DFT results

When an In atom (bonded to 6 O; to 5 O without the defect; 3.66 Å from the defect) at interstitial H (charge -1; as a hydroxyl; nearest metals Zn at 2.5 Å, Zn at 2.6 Å, Ga at 2.7 Å, Zn at 2.8 Å and Ga at 3.2 Å) in amorphous InGaZnO4 (cooled at 3 K/ps) is calculated with DFT (r2SCAN) (remark: not checked against measurements; a learned potential made the glass; metals trap two of the electrons, and in HSE06 such forms are almost never as stable as charge +1; includes a lasting rearrangement of the glass; without the cell's charged background, about 0.2 eV higher per unit of positive charge; with the core hole its sign may differ), the initial-state In 1s core-level binding energy shift relative to the In average in the defect-free film is 0.21 eV and the defect-induced initial-state shift in the In 1s binding energy of the same atom is -0.22 eV.